We ran DFT (PBEsol) on VCuCl2F (space group No. 12) (under 1.5 GPa) (remark: doubtful: it relaxed to a cell whose proportions differ from the given one's by over 8%) and found that its highest spin magnetic moment among all atomic sites is 2.313 Bohr magnetons.

When FeZnSb4 (space group No. 14) is calculated with DFT (PBE), the highest spin magnetic moment among all atomic sites is 2.750 Bohr magnetons.

We ran DFT (PBEsol) on CrPtO2 (space group C2/m) (-1% biaxial strain in the (010) plane) (remark: doubtful: the result may have an error that comes from the set-up or the analysis) and found that its highest spin magnetic moment among all atomic sites is 2.145 Bohr magnetons.

When HgCoO2 (space group No. 33) is calculated with PBE+U, the highest spin magnetic moment among all atomic sites is 2.640 Bohr magnetons.

We ran DFT (PBE) on BaCo2SbAsO8 (space group R3) and found that its highest spin magnetic moment among all atomic sites is 2.562 Bohr magnetons.

When Ba2TaOsO6 (space group No. 123) is calculated with rSCAN (remark: doubtful), the highest spin magnetic moment among all atomic sites is 0.827 Bohr magnetons.

We ran r2SCAN meta-GGA on TiCrO3F2 (space group Cmcm) and found that its highest spin magnetic moment among all atomic sites is 2.360 Bohr magnetons.

When EuB6 (space group No. 221) is calculated with revPBE+U, the highest spin magnetic moment among all atomic sites is 6.696 Bohr magnetons.